| formula | space group | method | C33 [GPa] | C44 [GPa] | Poisson's ratio (Voigt–Reuss–Hill average) | longitudinal wave speed c$_L$ in a polycrystal [km/s] | v$_t$ (polycrystal) [km/s] | Debye temperature derived from elastic moduli [K] |
|---|---|---|---|---|---|---|---|---|
| Pb$_3$S$_2$Se | P-3m1 | LDA | 88.23 | 55.23 | 0.266 | 3.673 | 2.073 | 230.8 |